| compound | symmetry | theory | remark | ΔH_mix relative to Pb2Sn2S3Se (Pm) and Ge2Sn2S3Se (Pm) [meV atom⁻¹] |
|---|---|---|---|---|
| PbGeSn2S3Se | Pm, no. 6 | r2SCAN0 | doubtful: it includes the strain energy of another functional's geometry | -11.46 |